Calculated properties

RbHS in R3m, (11-20) surface, 7.7 Å film by r2SCAN -> ionization potential 4.7 eV
InSbTe₂ in R3m, No. 160, (112̄0) facet, t_film = 6.4 Å by PBEsol -> ionization potential 4.3 eV
FrCuO in Cmcm, (100) surface, 6.1 Å film by HSE06 -> ionization potential 2.6 eV
F₄MgMn in C2/c, No. 15, (001) facet, t_film = 5.5 Å by PBEsol -> ionization potential 5.2 eV
AgInS2 in Pna21, (100) surface, 14.0 Å film by HSEsol -> ionization potential 6.4 eV
Sr2ZnNAs in P21/m, (010) surface, 8.0 Å film by MS-PBEl -> ionization potential 3.4 eV
barium fluorotitanate (BaTiF₆), (112̄0) slab, about 7 Å thick, with bromine in place of the outermost fluorine by PBEsol -> ionization potential 7.2 eV
CaYCuTe3 in P21/m, (010) surface, 6.3 Å film by HSE12s -> ionization potential 4.6 eV
BaBi2O6 in Fddd, (010) surface, 8.1 Å film by HSEsol -> ionization potential 7.6 eV
Ta3O7F in Cmmm, (010) surface, 5.3 Å film by r2SCAN -> ionization potential 6.2 eV
ordered LiNbSe₁.₅S₀.₅ in P3m1, No. 156, (112̄0) facet, t_film = 8.6 Å by r²SCAN+D3(BJ)-ATM -> ionization potential 4.5 eV
Ga3Al2P2Sb3 in R3m, (11-20) surface, 4.1 Å film by PBEsol -> ionization potential 5.3 eV
barium polonide (BaPo) in Fm3̄m, No. 225, (110) facet, t_film = 10.0 Å by r2SCAN -> ionization potential 4.1 eV
ordered Si₀.₅Ge₀.₅ in P4₁22, No. 91, (001) facet, H-capped slab of thickness 6.9 Å by optB86b-vdW -> ionization potential 5.5 eV
MgZn3Te4 in P3m1, (11-20) surface, 4.3 Å film by r2SCAN -> ionization potential 6.0 eV
In₂MoO₈Te in Cmmm, No. 65, (010) facet, t_film = 10.4 Å by HSE06 -> ionization potential 5.8 eV
ordered PtS₀.₅Se₁.₅, 2D slab by MVS (remark: doubtful) -> ionization potential 6.6 eV
Cs2SnCl2At2 in I4/mmm, (100) surface, 5.6 Å film by TM -> ionization potential 5.0 eV
AcHO₂ in P2₁, No. 4, (100) facet, t_film = 8.5 Å by PBEsol -> ionization potential 4.5 eV
ordered Mg₀.₂Hg₀.₈S₀.₂Te₀.₈ in I4̄m2, No. 119, (100) facet, t_film = 6.8 Å by r2SCAN -> ionization potential 5.2 eV
NiSSe in P2₁3, No. 198, (001) facet, t_film = 5.7 Å by HISS -> ionization potential 6.4 eV
Nb3AsP2 in Fdd2, (010) surface, 7.1 Å film by r2SCAN -> ionization potential 4.1 eV
lithium cadmium borate (LiCdBO₃) in P1̄, No. 2, (001) facet, t_film = 5.5 Å by PBEsol -> ionization potential 6.0 eV
GaIn₂P₂Sb in Cm, No. 8, (010) facet, t_film = 4.2 Å by optB88-vdW -> ionization potential 5.3 eV
H₂O₆P₂Zr in P3̄, No. 147, 2D slab, N = 2 layers by LDA -> ionization potential 7.0 eV
ordered CdS₀.₂Te₀.₈ in Cm, No. 8, (010) facet, t_film = 9.0 Å by HSE06 -> ionization potential 5.9 eV
HgS₃Sn₂ in I4/mmm, No. 139, (100) facet, t_film = 7.9 Å by r²SCAN+SOC -> ionization potential 5.1 eV
CuGePS in R3m, No. 160, (112̄0) facet, t_film = 3.7 Å by HISS -> ionization potential 6.3 eV
copper indium disulfide (CuInS₂), (010) slab, roughly 8 angstroms thick, using the ordered phase's crystallographic axes, outermost sulfur atoms replaced by selenium by HISS -> ionization potential 6.2 eV
Ge₂Si in P2/m, No. 10, (001) facet, H-capped slab of thickness 9.7 Å by HSE12s -> ionization potential 4.9 eV
AgHgRbSe₂ in C2/m, No. 12, (010) facet, t_film = 4.4 Å by PBEsol -> ionization potential 5.0 eV
Ba₂CdP₂ in Cmc2₁, No. 36, (100) facet, t_film = 8.9 Å by BLYP -> ionization potential 2.5 eV